the reaction CH3CH2CHCH2* → CH3CHCHCH2* + H* on Ru(10-15) was studied in RPBE//rev-vdW-DF2, where its intrinsic activation energy of the surface step, from the adsorbed reactant equals 0.17 eV and its apparent activation energy relative to the gas-phase reactant equals -0.72 eV.